## bare β-Si3N4(0001), Si atom (in Cl4Si2; bonded to Cl and Si, and to 3 N of the surface) of reacted Si2Cl6 (split into Cl4Si2 (on N and Si) and 2 × Cl (on Si)), coverage 0.67 per nm²
r2SCAN ΔSCF on r2SCAN+rVV10 geometries results
remark: its lab check passed, but had no case like this; the surface is metastable, as it has a lower form; other products may be lower
core-level Si 2p3/2 binding energy (from the vacuum level of the adsorbate-free surface, calibrated to one measured line): 108.39 eV
core-level Si 2p3/2 binding-energy shift (relative to the substrate's own line): 1.58 eV
initial-state part of the Si 2p3/2 shift (relative to the substrate's own line): 2.11 eV
final-state (screening) part of the Si 2p3/2 shift (relative to the substrate's own line): -0.53 eV

## adsorbate-free Pt (111) facet, Si atom (in C5H16NSi2; bonded to N and 2 C, and to Pt of the surface) of reacted SiMe3(NHSiMe3) (split into C5H16NSi2 (on Pt) and CH3 (on Pt)), coverage 0.94 per nm²
PBEsol ΔSCF on r2SCAN+rVV10 geometries results
remark: its lab check passed, but had no case like this; other products may be lower
core-level Si 2p3/2 binding energy (from the Fermi level, calibrated to one measured line): 100.07 eV

## OH/H-terminated Si(100)-(2×1) (one of each per dimer, all OH on the same side of the dimer row), surface Si atom (bonded to H and 2 Si, and to Sn of the adsorbate; 1.6 Å below the adsorbate-free surface's top heavy atom) beside reacted SnCl4 (split into Cl3Sn (on Si) and Cl (on Si)), coverage 0.85 per nm²
PBEsol ΔSCF on r2SCAN+rVV10 geometries results
remark: its lab check passed, but had no case like this; the surface is metastable, as it has a lower form; other products may be lower
core-level Si 2p3/2 binding energy (from the vacuum level of the adsorbate-free surface, calibrated to one measured line): 104.26 eV
core-level Si 2p3/2 binding-energy shift (relative to the substrate's own line): 0.55 eV

## Si₀.₅Ge₀.₅(100)-(2×1):Cl with one Cl per dimer atom, surface Si atom (bonded to Si and 2 Ge, and to O of the adsorbate; 4.6 Å below the adsorbate-free surface's top heavy atom) beside reacted O3 (split into 2 × O (on Si) and O (on Ge and Si)), coverage 0.82 per nm²
HSE06 ΔSCF on r2SCAN+rVV10 geometries results
remark: one random arrangement of the alloy; other products may be lower
core-level Si 2p3/2 binding energy (from the vacuum level of the adsorbate-free surface, calibrated to one measured line): 106.30 eV
core-level Si 2p3/2 binding-energy shift (relative to the substrate's own line): 0.87 eV

## (101) face of alpha-cristobalite SiO₂ carrying 4.9 hydroxyls per square nanometre as single silanols, Si atom (in C5H14OSbSeSi; bonded to 3 C and Se) of the adsorbed product of the step O-Sb(OEt)2* + Se(SiMe3)2 → O-Sb(OEt)(Se(SiMe3))* + SiMe3(OEt) (earlier: Sb(OEt)3 binds at O-H and loses OEt as EtOH), coverage 0.61 per nm²
HSE06 ΔSCF on r2SCAN+rVV10 geometries results
remark: its lab check passed, but had no case like this; the product may have lower forms; less sure, as electrons probably drifted into a level that the hole pulls down
core-level Si 2p3/2 binding energy (from the vacuum level of the adsorbate-free surface, calibrated to one measured line): 106.09 eV
core-level Si 2p3/2 binding-energy shift (relative to the substrate's own line): -2.60 eV

## hydroxylated w-ZnO(0001) with a bridging OH coverage of 5.6 nm⁻², Si atom (bonded to 4 F, and to O of the surface) of intact adsorbed SiF4, coverage 0.92 per nm²
HSE06 ΔSCF on r2SCAN+rVV10 geometries results
remark: its lab check passed, but had no case like this; the slab has an unscreened polarization field; the slab's own field lowers the top's lines by roughly 0.2 eV against the substrate's; a bond of the surface opens
core-level Si 2p3/2 binding energy (from the vacuum level of the adsorbate-free surface, calibrated to one measured line): 107.33 eV

## (001) facet of monoclinic-phase HfO₂, fluorinated to 7.6 bridging F per nm², Si atom (in SiH3; bonded to 3 H, and to O of the surface) of reacted trisilylamine (split into H6NSi2 (on Hf) and SiH3 (on O)), coverage 0.95 per nm²
PBEsol ΔSCF on r2SCAN+rVV10 geometries results
remark: its lab check passed, but had no case like this; one of several forms of this termination; the surface is metastable, as it has a lower form; other products may be lower
core-level Si 2p3/2 binding energy (from the vacuum level of the adsorbate-free surface, calibrated to one measured line): 107.25 eV

## pristine AlN (101̄0) facet, Si atom (in C5H16NSi2; bonded to N and 3 C) of reacted SiMe3(NHSiMe3) (split into C5H16NSi2 (on Al and N) and CH3 (on Al)), coverage 0.59 per nm²
r2SCAN ΔSCF on r2SCAN+rVV10 geometries results
remark: its lab check passed, but had no case like this; other products may be lower
core-level Si 2p3/2 binding energy (from the vacuum level of the adsorbate-free surface, calibrated to one measured line): 106.15 eV

## Ge(100)-(2×1), with one H on each dimer atom, Si atom (in C4H12NSi; bonded to 2 H and N, and to Ge of the surface) of the adsorbed product of the step Ge-H* + SiH2(NEt2)2 → Ge-SiH2(NEt2)* + HNEt2, coverage 0.78 per nm²
PBEsol ΔSCF on r2SCAN+rVV10 geometries results
remark: its lab check passed, but had no case like this; the product may have lower forms
core-level Si 2p3/2 binding energy (from the vacuum level of the adsorbate-free surface, calibrated to one measured line): 104.91 eV

## bare C54-phase TiSi₂(001), surface Si atom (bonded to 2 Si and 3 Ti, and to S of the adsorbate; 0.1 Å below the adsorbate-free surface's top heavy atom) beside reacted SOCl2 (split into S (on Si and Ti), O (on Si and Ti) and 2 × Cl (on Ti)), coverage 0.64 per nm²
r2SCAN ΔSCF on r2SCAN+rVV10 geometries results
remark: its lab check passed, but had no case like this; the thin slab distorts; the surface is metastable, as it has a lower form; other products may be lower
core-level Si 2p3/2 binding energy (from the Fermi level, calibrated to one measured line): 99.66 eV
core-level Si 2p3/2 binding-energy shift (relative to the substrate's own line): 0.68 eV
initial-state part of the Si 2p3/2 shift (relative to the substrate's own line): 0.71 eV
final-state (screening) part of the Si 2p3/2 shift (relative to the substrate's own line): -0.03 eV

## clean m-ZrO₂(1̄11), Si atom (in Br3Si; bonded to 3 Br, and to O of the surface) of reacted SiBr4 (split into Br3Si (on O and Zr) and Br (on Zr)), coverage 0.75 per nm²
PBEsol ΔSCF on r2SCAN+rVV10 geometries results
remark: its lab check passed, but had no case like this; other products may be lower
core-level Si 2p3/2 binding energy (from the vacuum level of the adsorbate-free surface, calibrated to one measured line): 108.31 eV

## In₂O₃(111) (bixbyite, hydroxylated, bridging OH: 3.4 nm⁻²), Si atom (in C4H13N2Si; bonded to H and 2 N, and to O of the surface) of the adsorbed product of the step O-H* + SiH(NMe2)3 → O-SiH(NMe2)2* + HNMe2, coverage 0.56 per nm²
HSE06 ΔSCF on r2SCAN+rVV10 geometries results
remark: its lab check passed, but had no case like this; the product may have lower forms
core-level Si 2p3/2 binding energy (from the vacuum level of the adsorbate-free surface, calibrated to one measured line): 105.74 eV